First-principles data

According to DFT-PBEsol, CdZnSn2O6 (R3) has a formation enthalpy of -1.5 eV/atom. According to PBEsol+D3, MgZn2Te3 (P3m1) has an average electron effective mass of 0.10 m₀. According to DFT-PBE, Na4TeO5 (P-1) (-3.6% biaxial strain in the (100) plane) has a largest Na–ligand distance in the first coordination shell of 2.681 Å and an εzz (z normal to the (100) plane) of 1.735 %. According to DFT (LDA), CdSn5O6 (Cm) (+0.75% uniaxial strain along [100]) has an E(ε) − E(0) of 0.267 meV/atom and an axial stress under uniaxial loading (tensile positive) of 0.654 GPa. According to DFT-PBEsol, NbVN2 (P-62m) has a formation enthalpy of -1.3 eV/atom. According to HSE06@PBE, Al2Ga2PSb3 (Amm2) has a calculated band-gap energy of 0.8 eV. According to DFT-PBE, HfO2 (P42/nmc) (+2% biaxial strain in the (001) plane) has an E(ε) − E(0) of 14.97 meV/atom and an average in-plane normal stress (+ tensile, − compressive) of 10.56 GPa. At the DFT-r2SCAN level, TaNbVC2 (R3m) (+2.25% uniaxial strain along [0001], other dimensions held) shows a mean nearest-neighbour (NN) spacing of 2.156 Å, a shortest center-to-vertex distance in the Ta coordination polyhedron of 2.154 Å and a largest Ta–ligand distance in the first coordination shell of 2.154 Å. According to DFT-PBEsol, a 2D sheet of ZrSe3 (ε_biax = +0.8% in plane) has an E(ε) − E(0) of 1.046 meV/atom and an average in-plane stress (tensile positive) of 0.916 N/m. According to DFT (LDA), Ge3N4 (P31c) (+1% biaxial strain in the (0001) plane) (remark: doubtful) has a harmonic average of the effective mass of holes over crystal directions of 1.351 m₀. At the SevenNet-0 (machine-learned potential) level, Li6In5Ga (P3m1) (remark: without LO-TO splitting) shows a highest-frequency Γ mode without LO–TO splitting of 261 cm⁻¹. According to DFT-PBE, CuFeV2O7 (C2) has an electronic density of states near the Fermi level (within about 0.4 eV) of 0.453 states/eV per atom, a spin polarisation near the Fermi level of -54.64 % and a maximum local spin moment of 3.569 μB. According to MACE-MPA-0 (machine-learned potential), ordered Ge0.25Si0.75 (Cm) has an atomic volume of 21 Å³/atom. At the DFT-PBEsol level, RuTiAl2 (Fm-3m) (at the lattice parameters of RuNiAl2) shows a maximum local spin moment of 0.351 μB, a Drude ħω_p (rms average over x, y and z) of 4.786 eV and an orientationally averaged ρλ figure of merit of 8.670 10⁻¹⁶ Ω m². At the DFT-PBE level, 2H-SiC (initial structure: wurtzite) (remark: doubtful: it includes the strain energy of another functional's geometry) shows an energy relative to the R3m phase of -745.4 meV/atom. At the HSE06@PBE level, ZrSn2S6 (C2/m) shows a calculated band-gap energy of 1.6 eV.